First-principles data

Within r2SCAN ΔSCF, a Bi–As defect pair (Bi_Ge–As_Ge) in diamond-cubic germanium (at the measured lattice, charge 0, atom: Bi with 3 Ge at 2.71 Å and 1 As at 3.30 Å, part of the defect) (remark: such values missed their lab check, which had only other elements; one k-point can split like atoms by about 0.3 eV; the frozen core may make Bi's shifts too large) is found to have a Bi 4f core-level binding energy shift relative to substitutional Bi on the Ge site in charge state +1 of -0.75 eV, a Bi 4f BE shift due to initial-state effects, relative to the Bi-on-Ge defect at q = +1 of -0.74 eV and a final-state screening term in ΔE_B(Bi 4f) relative to Bi_Ge(q = +1) of -0.01 eV.